Within DSH, CaZnGeSe4 [I-4, #82] is found to have a calculated direct gap Eg,dir of 3.458 eV.